Computed values

When the (001) surface of C9H4MnN2O4 in P21/c, No. 14 (top layer H (out of CH2), then N (out of NH), C, H (out of NH), C, N, CH (out of CH2) and C) is calculated with r2SCAN+rVV10, the Δz of surface H (positive away from the slab center) is 0.20 Å.
When the (0001) surface of Ba5As3 in P63/mcm, No. 193 (top layer half a plane of Ba, then Ba3As3) is calculated with r2SCAN+rVV10, the Δz of surface Ba (positive away from the slab center) is -0.16 Å.
We ran r2SCAN on the (10-2) surface of Y2IrO6 in P21/c, No. 14 (top layer O, then O and Y) and found that its Δz of surface O (positive away from the slab center) is -0.10 Å.
We ran r2SCAN on the (010) surface of Ba4RuIr2O10 in Cmc21 (ending in 2 O over 2 Ba and RuIrO2) and found that its Δz of surface O (positive away from the slab center) is -0.02 Å.
When the (101) surface of Zr8Pd3Zn in P4/mmm, No. 123 (top layer half a plane of Zn, then Zr) is calculated with r2SCAN, the Δz of surface Zn (positive away from the slab center) is -0.31 Å.
When the (010) surface of BaGe in Cmcm, No. 63 (top layer Ba, then Ge) is calculated with r2SCAN, the Δz of surface Ba (positive away from the slab center) is -0.01 Å.
When the (010) surface of ordered Cd0.5Zn0.5Se in Cm, No. 8 (top layer CdZnSe2, then CdZnSe2) is calculated with r2SCAN+rVV10, the Δz of surface Zn (positive away from the slab center) is -0.55 Å and the Δz of surface Cd (positive away from the slab center) is -0.44 Å.
We ran r2SCAN on the (001) surface of SrAu2Si2 in I4/mmm (ending in half a plane of Au over Si) and found that its Δz of surface Au (positive away from the slab center) is -0.45 Å.